Q: What does r2SCAN+rVV10 give for an Ag interstitial defect in VHg2TlNa2K2S8 (P2)?
A: The single-atom silver binding energy in the host is -0.66 eV, the excess volume of the cell with one added Ag atom over the pristine cell is 29.0 Å3 and the net spin moment change of the simulation cell after inserting one silver atom is 1 μB.